substitutional C on an O site near the amorphous SiO₂/amorphous InGaZnO₄ interface, distance from interface 1 into the amorphous InGaZnO₄: 5.4 Å
functional: TASK
remark: one site in one model; shallow levels aren't counted; includes a wider rearrangement of the stack; a lower state of another sort isn't counted; its depth differs with its charge
most stable defect charge state with the Fermi energy at the amorphous InGaZnO₄ valence-band edge: 6 e
stable defect charge for the Fermi level at the bottom of the conduction band of amorphous InGaZnO₄: 2 e